{"formula": "V_O–H complex with a single H in low-density a-InGaZnO₄ (density 4.75 g/cm³)", "case": "site with 3 In neighbours, averaged over 3 sites", "xc": "HSE06", "remark": "a learned potential made the glass; not checked against measurements", "lowest single-hop barrier from metal-bound H to hydroxyl, charge state +1 [eV]": 1.27, "ΔE‡ of the lowest-barrier H hop among metals, defect charge +1 [eV]": 2.02}